Ba2LiAgHfS5 (P-1) was studied in PET-OMat-S+D3(BJ) (machine-learned potential) (remark: doubtful: the cell and its end members may not have kept one structure), where its energy of mixing from Ba2Li2HfS5 and Ba2Ag2HfS5 in the C2/m structure equals 5.870 meV/atom.